First-principles data

* SnPbSeS, nanosheet: PET-MAD-S 1.6 (machine-learned potential) (remark: doubtful: the cell and its end members may not have kept one structure) mixing energy relative to isostructural PbSnS2 and PbSnSe2 sheets 10.53 meV per atom